Calculated properties

A nanosheet of monoclinic Hf3S2Se3Te in Cm, no. 8 (layer count 1) was studied in r²SCAN+D3(BJ), where its theoretical minimum vertical band gap equals 0.687 eV.
A sheet of CoAlCl6 in C2 (2 layers) was studied in HSE06, where its theoretical minimum vertical band gap equals 3.588 eV.
Within HSE06, the orthorhombic CdZn4Se3Te2(010) surface in Imm2, no. 44 (t_film = 4.2 Å) is found to have a theoretical minimum vertical band gap of 2.552 eV.
When Bi2Te2Se (R-3m) is measured, the band gap is 0.3 eV (n-type). the monoclinic Bi2Te2Se(010) surface in P21/m, no. 11 (t_film = 8.7 Å) was studied in HSE06, where its theoretical minimum vertical band gap equals 1.215 eV.
The (001) surface of BiTeS in C2/m (11.3 Å film) was studied in PBEsol, where its theoretical minimum vertical band gap equals 0.396 eV.
the tetragonal Rb2TiCl4Br2(100) surface in I4/mmm, no. 139 (t_film = 3.6 Å) was studied in r2SCAN, where its theoretical minimum vertical band gap equals 2.288 eV.
the tetragonal MgHg4STe4(100) surface in I-4m2, no. 119 (t_film = 9.1 Å) was studied in HSE06, where its theoretical minimum vertical band gap equals 1.273 eV.
Within HSE06, SnGeO4 in Pmmm is found to have a theoretical minimum vertical band gap of 2.803 eV.
Within HSE06, the orthorhombic Cs2SnBrI3(100) surface in Immm, no. 71 (t_film = 5.8 Å) is found to have a theoretical minimum vertical band gap of 2.273 eV.
A nanosheet of orthorhombic Te2SeO7 in Pmn21, no. 31 (2-layer stack) was studied in MS-B86bl, where its theoretical minimum vertical band gap equals 3.627 eV.
Within rVV10, a nanosheet of monoclinic InGa5Se2S4 in Cm, no. 8 (2-layer stack) is found to have a theoretical minimum vertical band gap of 1.212 eV.
Within r2SCAN, the (010) surface of CsTlTeSe2 in C2/m (8.1 Å film) is found to have a theoretical minimum vertical band gap of 0.407 eV.
monoclinic WMoS3Se in P2/m, no. 10 was studied in HSE12s, where its theoretical minimum vertical band gap equals 1.815 eV.
monoclinic Bi2Sb4SeTe8 in Cm, no. 8 was studied in HSE06+D3, where its theoretical minimum vertical band gap equals 0.635 eV.
Within r²SCAN+D3(BJ), a nanosheet of monoclinic AsP5 in Cm, no. 8 (layer count 1) is found to have a theoretical minimum vertical band gap of 1.092 eV.
Within HSE03, rhombohedral BaSrTe2 in R-3m, no. 166 is found to have a theoretical minimum vertical band gap of 2.759 eV.